When NaTbSeS [R3m] is calculated with r2SCAN, the E_f is -2.06 eV/atom.

We ran r2SCAN+rVV10 on niobium diselenide (NbSe₂) [P6₃mc] and found that its worst-axis ρ_0λ is 163 ×10⁻¹⁶ Ω m² and its transport spin polarization is 31 %.

When Rb4NaPa3Te8 [R-3m] is calculated with r2SCAN+rVV10, the mean atoms-in-molecules (AIM) basin volume for Rb is 30.0 Å^3, the mean atoms-in-molecules (AIM) basin volume for Na is 10.1 Å^3, the mean atoms-in-molecules (AIM) basin volume for Pa is 24.3 Å^3 and the mean atoms-in-molecules (AIM) basin volume for Te is 51.1 Å^3.

When TiRuPtZn [F4̄3m] is calculated with r2SCAN (remark: metallic, and in good metals electrons carry most of the heat), the bulk modulus divided by modulus of rigidity is 2.18, the compressional wave velocity is 5.45 km/s, the transverse elastic wave velocity v_t is 2.91 km/s, the average speed of sound is 3.25 km/s, the Debye temperature is 400 K and the minimum phonon thermal conductivity is 1.1 W/m·K.

We ran HSE06 on Sc3AlC3 [Pnma] and found that its calculated lowest direct bandgap is 0.66 eV, its calculated E_gap with SO coupling is 0.64 eV and its calculated smallest direct gap including spin–orbit coupling (SOC) is 0.66 eV.

We ran r2SCAN on Sc₄RhPd₂Au [R3̄m] and found that its color coordinate L* is 74, its a* coordinate in CIELAB color space is -3, its yellowness (b*) is 29 and its C* value in CIELAB color space is 29.

When Y₃RhIr₂ZnSn₂ [Amm2] is calculated with r2SCAN, the Rh–Sn nearest-neighbor distance is 2.70 angstrom, the Rh–Zn nearest-neighbor distance is 2.71 angstrom, the Ir–Zn nearest-neighbor distance is 2.80 angstrom, the Y–Ir nearest-neighbor distance is 2.94 angstrom and the Y–Rh nearest-neighbor distance is 2.96 angstrom.

When Mg₃Ga₂S₆ [R3] is calculated with r2SCAN, the m_e* in the ab plane is 0.39 m0 and the effective mass of electrons along the crystallographic c axis is 0.42 m0.

We ran r2SCAN on Sc₂Ir₅Ge [Pbam] and found that its mean atoms-in-molecules (AIM) basin volume for Sc is 8.7 Å^3, its mean atoms-in-molecules (AIM) basin volume for Ir is 18.0 Å^3 and its mean atoms-in-molecules (AIM) basin volume for Ge is 12.9 Å^3.

We ran r2SCAN on V₂MnSi [Ama2] and found that its shear modulus G is 136 GPa, its elastic modulus (E) is 312 GPa, its Poisson's ratio ν is 0.15, its D_calc is 6.34 g cm⁻³, its incompressibility K is 150 GPa and its A_U is 0.06.

When C₂₂H₃₂S₄ [P1̄] is calculated with r2SCAN+rVV10, the distance to the convex hull is 104 meV/atom, the E_coh per atom is 4.50 eV/atom and the D_calc is 1.39 g cm⁻³.

When CsKNaH₃ [P2₁/m] is calculated with r2SCAN, the mean atoms-in-molecules (AIM) basin volume for Cs is 40.0 Å^3, the mean atoms-in-molecules (AIM) basin volume for K is 23.9 Å^3, the mean atoms-in-molecules (AIM) basin volume for Na is 10.8 Å^3 and the mean atoms-in-molecules (AIM) basin volume for H is 19.6 Å^3.